First-principles data

At the optB88-vdW level, the neutral H interstitial in tetragonal Rh$_2$Mg$_2$Sr (I4/mmm, #139) (25-atom cell, μ$_i$ = μ$_i$(pure element)) (remark: doubtful: it includes the strain energy of another functional's geometry) shows a defect formation energy of -0.45 eV.
According to r²SCAN+D3(BJ), a neutral Te vacancy defect (site 1 of 2) in rhombohedral GaIn$_3$Te$_2$Se$_2$ (R3m, #160) (32-atom cell, μ$_i$ = μ$_i$(pure element)) has a defect formation energy of 2.00 eV.
According to DFT-r2SCAN, a neutral Co vacancy defect in tetragonal CoFe$_2$Ge (P4/mmm, #123) (32-atom cell, μ$_i$ = μ$_i$(pure element)) (remark: doubtful) has a defect formation energy of 0.97 eV.
At the SevenNet-0 (machine-learned potential) level, a neutral Zr antisite on the Al site in trigonal Al$_3$Cu$_2$PdZr$_3$ (P31m, #157) (27-atom cell, μ$_i$ = μ$_i$(pure element)) shows a defect formation energy of 1.47 eV.
At the SCAN+rVV10 level, a neutral Na vacancy defect (site 1 of 2) in triclinic MoNaO$_2$ (P-1, #2) (32-atom cell, μ$_i$ = μ$_i$(pure element)) (remark: doubtful: it includes the strain energy of another functional's geometry) shows a defect formation energy of 1.30 eV.
According to r²SCAN-L, a neutral Nb antisite on the Ti site (site 2 of 2) in orthorhombic Ti$_2$WNbO$_8$ (Cmm2, #35) (24-atom cell, μ$_i$ = μ$_i$(pure element)) (remark: doubtful: it includes the strain energy of another functional's geometry) has a defect formation energy of 1.37 eV.
According to DFT-HSE06, a neutral Br vacancy defect (site 2 of 2) in orthorhombic PdTl$_2$ClBr$_3$ (Amm2, #38) (28-atom cell, μ$_i$ = μ$_i$(pure element)) (remark: doubtful: it includes the strain energy of another functional's geometry) has a defect formation energy of 1.71 eV.
At the DFT-HSE06 level, a neutral vacant selenium site in Zn₃SSeTe (Imm2) (30-atom cell, from the pure elements) (remark: doubtful: it includes the strain energy of another functional's geometry) shows a defect formation energy of 3.64 eV.